Computed values

Calculations on the carbon–vacancy pair (C_Ge–V_Ge) in diamond-cubic Ge (at the measured lattice, charge -1, spin 1/2, about Cs symmetry, nucleus: Ge with 4 Ge at 2.44 to 2.48 Å, 3.55 Å from the atom with the most spin) with HSE06 (remark: sensitive to the k-mesh; the isotropic part lacks core polarization) yield a ⁷³Ge Fermi contact hyperfine interaction of -13.9 MHz and a ⁷³Ge axial hyperfine parameter b (defined by A∥ = a + 2b) of -2.74 MHz.

Calculations on a substitutional zinc impurity at the germanium site (Zn_Ge) in tetragonal GeO2 (charge -1, spin 1/2, about D2h symmetry, nucleus: Ge with 6 O at 1.87 to 1.91 Å, 5.74 Å from the atom with the most spin, mean of 2 alike) with DD-PBE0 on HSE06 geometries (remark: the isotropic part lacks core polarization) yield a ⁷³Ge Fermi contact hyperfine interaction of 1.04 MHz and a ⁷³Ge axial hyperfine parameter b (defined by A∥ = a + 2b) of -0.01 MHz.